Calculated properties

We ran r2SCAN on Ag6Au5Zn (Immm) and found that its density of states at the Fermi level with spin-orbit coupling is 0.27 per eV per atom.
When MgRhSn (P4/nmm, #129) is calculated with r2SCAN, the density of states at the Fermi level with spin-orbit coupling is 0.57 per eV per atom.